DFT results

crystal, symmetry, system, theory, result
GeSi3, P-4m2, at 3 GPa, revTPSS, mean atomic volume 19.7 A^3/atom
FePdCu2, P4mm, -, TM, calculated Eg 0.00 eV